Simulation summary

HSE06 hybrid DFT gives MgTi2O4 (space group Imma) a computed band gap of 2.26 eV.
r2SCAN meta-GGA predicts that Mg3Au2Ga (space group Immm) has a reflectance dip wavelength of 460 nm and a minimum reflectance of the dip of 70 %.
r2SCAN meta-GGA predicts that MgPt5Au2 (space group No. 139) has an unscreened free-carrier plasma energy ħω_p of 4.10 eV, a minimum unscreened ħω_p over polarizations of 2.96 eV, a LSPR quality factor −ε′/ε″ (λ = 633 nm) of 0.52, a solar energy absorption of an opaque layer of 30 %, a luminous transmittance of a 10 nm thick film of 18 % and a hyperbolic bandwidth of 0.00 eV.
r2SCAN meta-GGA gives Y2Pd3Si5 (space group No. 72) a density of states at the Fermi energy of 0.24 per eV per atom.